First-principles data

With HSE06+D3, we obtain for PS₃F (space group Pc) (+1.2% (100) biaxial strain) an electron effective mass of 1.59 m_e.

With rVV10, we obtain for C₂H₈N₄O₃ (space group P2₁/c) (P = 0.5 GPa) an electron effective mass of 1.60 m_e.